HSEsol gives tetragonal Ti3Ni2 (P4/mmm, no. 123) a density of states within about 0.2 eV of the Fermi level of 0.830 states/eV per atom.